DFT results

With ωB97M-V//ωB97X-D3(BJ), we obtain for the gas-phase dissociative ionization e⁻ + Si(allyl)H3 → SiH3 + allyl⁺ + 2 e⁻ (remark: not checked against measurements) a thermochemical threshold energy at 0 K of 11.11 eV.

With ωB97M-V//ωB97X-D3(BJ), we obtain for the gas-phase dissociative ionization e⁻ + SeO2F2 → SeOF2⁺ + O + 2 e⁻ (remark: not checked against measurements; unsure, as CCSD(T) disagrees) a thermochemical threshold energy at 0 K of 13.82 eV.

Calculations on the gas-phase ion-pair formation e⁻ + SiH(NSi2H6) → Si(NSi2H6)⁺ + H⁻ + e⁻ with ωB97M-V//ωB97X-D3(BJ) (remark: not checked against measurements) yield a thermochemical threshold energy at 0 K of 8.63 eV.

With PBE0-D3(BJ)//ωB97X-D3(BJ), we obtain for dissociative electron attachment to gas-phase TiBr producing Ti⁻ and Br (remark: not checked against measurements; includes a large, rough spin-orbit shift) a thermochemical threshold energy at 0 K of 3.69 eV.

Calculations on the gas-phase dissociative electron attachment e⁻ + Si(NMe2)(OMe)3 → Si(NMe2)(OMe)2 + OCH3⁻ with B2GP-PLYP-D3(BJ)//ωB97X-D3(BJ) (remark: not checked against measurements) yield a thermochemical threshold energy at 0 K of 3.74 eV.

Calculations on the gas-phase dissociative electron attachment e⁻ + MnMe(CO)3 → Mn(CO)3⁻ + CH3 with ωB97M-V//ωB97X-D3(BJ) (remark: not checked against measurements; the double hybrid and the other functionals disagree; a ground state's spin is unsure; spin-contaminated) yield a thermochemical threshold energy at 0 K of 1.03 eV.

Calculations on the dissociation of an isolated GeOI2 molecule into GeOI and I⁻ upon capture of a free electron with PBE0-D3(BJ)//ωB97X-D3(BJ) (remark: not checked against measurements) yield a thermochemical threshold energy at 0 K of -0.88 eV.

Calculations on the Cl⁻ + MnO⁺ ion-pair channel of gas-phase MnOCl under electron impact with r2SCAN-D4//ωB97X-D3(BJ) (remark: not checked against measurements) yield a thermochemical threshold energy at 0 K of 8.92 eV.

With ωB97M-V//ωB97X-D3(BJ), we obtain for ion-pair production in the gas phase (e + TiCl4(AsH3) → AsH3⁺ + TiCl4⁻ + e) (remark: not checked against measurements; far from the other functionals) a thermochemical threshold energy at 0 K of 6.62 eV.

Calculations on the gas-phase dissociative ionization e⁻ + Ga(NMe3) → Ga + NMe3⁺ + 2 e⁻ with r2SCAN-D4//ωB97X-D3(BJ) (remark: not checked against measurements) yield a thermochemical threshold energy at 0 K of 8.05 eV.

Calculations on the gas-phase dissociative electron attachment e⁻ + AlH2(OiPr) → AlH2 + OiPr⁻ with r2SCAN-D4//ωB97X-D3(BJ) (remark: not checked against measurements) yield a thermochemical threshold energy at 0 K of 3.06 eV.

With r2SCAN-D4//ωB97X-D3(BJ), we obtain for dissociative electron attachment to gas-phase SnFBr yielding SnF⁻ + Br (remark: not checked against measurements) a thermochemical threshold energy at 0 K of 2.34 eV.

Calculations on the gas-phase ion-pair formation e⁻ + i-C3F7 → CF3CF⁻ + CF3⁺ + e⁻ (parent molecule: heptafluoroisopropyl radical) with PBE0-D3(BJ)//ωB97X-D3(BJ) (remark: not checked against measurements) yield a thermochemical threshold energy at 0 K of 11.03 eV.

With ωB97M-V//ωB97X-D3(BJ), we obtain for the gas-phase dissociative ionization e⁻ + PtMe2(cod) → PtMe(cod) + CH3⁺ + 2 e⁻ (cod: 1,5-cyclooctadiene) (remark: not checked against measurements) a thermochemical threshold energy at 0 K of 12.78 eV.

Calculations on the gas-phase dissociative ionization e⁻ + VO(OiPr)3 → VO(OiPr)2⁺ + OiPr + 2 e⁻ with ωB97M-V//ωB97X-D3(BJ) (remark: not checked against measurements) yield a thermochemical threshold energy at 0 K of 11.52 eV.

Calculations on the gas-phase ion-pair process e⁻ + RhCl(NH2) → RhCl⁺ + NH2⁻ + e⁻ with CCSD(T)//ωB97X-D3(BJ) (remark: not checked against measurements; a ground state's spin is unsure) yield a thermochemical threshold energy at 0 K of 10.79 eV.